Computed values

According to DFT-HSE06, TlF in P4/nmm has a calculated band gap of 3.61 eV.

At the DFT-r2SCAN level, rhombohedral CaLa2Ag2Al7 in No. 166 shows a states at the Fermi level of 0.42 per eV per atom.

At the DFT-r2SCAN level, Na2NpPuN4 in P2/m shows a formation energy of -1.08 eV per atom.

At the DFT-r2SCAN level, Zr4Ru7As6 in Im-3m shows a reflectance (450 nm) of 52 %, a reflectance (550 nm) of 53 %, a reflectance (633 nm) of 47 % and a reflectance (650 nm) of 48 %.

According to r²SCAN+U, orthorhombic CoRh2TeO8 in No. 65 has a field gradient Vzz (Co) of 14.7 ×10²¹ V/m², a field gradient's asymmetry (Co) of 0.76, a quadrupole coupling size (Co) of 149 MHz, a highest NQR line (Co) of 29.9 MHz, a field gradient Vzz (Rh) of 5.60 ×10²¹ V/m² and a field gradient's asymmetry (Rh) of 0.54.

According to r²SCAN+U, triclinic Li6Ni2O7 in No. 2 has a mean Bader charge (Li) of 0.89 e, a mean Bader charge (Ni) of 1.53 e and a mean Bader charge (O) of -1.20 e.

At the DFT-r2SCAN level, hexagonal ScTi3 in No. 194 shows an absorption of a small sphere in water (400 to 700 nm) of 13 μm²/μm³ and an absorption of a small sphere in water (700 to 1350 nm) of 4.3 μm²/μm³.

According to DFT-r2SCAN, Ca4TlPbN2 in Amm2 has a field gradient Vzz (Tl) of 18.6 ×10²¹ V/m², a field gradient's asymmetry (Tl) of 0.37, a field gradient Vzz (Pb) of 36.1 ×10²¹ V/m² and a field gradient's asymmetry (Pb) of 0.22.

According to r²SCAN+rVV10, tetragonal ordered Mg0.5Cd0.5Te in No. 115 has a field gradient Vzz (Mg) of 0.111 ×10²¹ V/m², a field gradient's asymmetry (Mg) of 0.00, a quadrupole coupling size (Mg) of 0.535 MHz, a highest NQR line (Mg) of 0.160 MHz, a field gradient Vzz (Cd) of -0.37 ×10²¹ V/m² and a field gradient's asymmetry (Cd) of 0.00.

At the r²SCAN+rVV10 level, Ba2NiUS5 in Cmc21 shows a mean Bader charge (Ba) of 1.48 e, a mean Bader charge (Ni) of 0.69 e, a mean Bader charge (U) of 2.09 e and a mean Bader charge (S) of -1.15 e.

At the r²SCAN+rVV10 level, monoclinic NiCoP2S6 in No. 5 shows an electrons per atom (filled shells, Ni 3d) of 8.5, a band centre from the valence band top (filled shells, Ni 3d) of -2.29 eV, an electrons per atom (filled shells, Co 3d) of 7.4, a band centre from the valence band top (filled shells, Co 3d) of -2.40 eV, an electrons per atom (filled shells, P 3p) of 2.9 and an electrons per atom (filled shells, S 3p) of 4.6.

According to DFT-r2SCAN, tetragonal Ca2CoIn8 in No. 123 has a field gradient Vzz (Ca) of 0.37 ×10²¹ V/m², a field gradient's asymmetry (Ca) of 0.00, a quadrupole coupling size (Ca) of 0.366 MHz, a highest NQR line (Ca) of 0.078 MHz, a field gradient Vzz (Co) of -0.27 ×10²¹ V/m² and a field gradient's asymmetry (Co) of 0.00.

According to DFT-r2SCAN, Th2SbN2 in I4/mmm has a plasma frequency of 3.88 eV, a rms Fermi velocity of 8.60 ×10⁵ m/s, a resistivity times mean free path of 28.3 ×10⁻¹⁶ Ω m², a lowest plasma frequency of 0.39 eV, a highest plasma frequency of 4.74 eV and a resistivity times mean free path along best axis of 18.9 ×10⁻¹⁶ Ω m².

According to DFT-HSE06, orthorhombic SrCu2Se2 in No. 70 has a calculated band gap of 1.48 eV.

According to DFT-HSE06, monoclinic AgHgCl4 in No. 14 has a calculated least direct gap of 1.49 eV and a calculated band gap with spin-orbit coupling of 1.30 eV.

At the DFT-r2SCAN level, Sc5MgPt6 in Immm shows a width of hyperbolic range of 0.00 eV and a mean interband ε2 from 800 to 2500 nm of 19.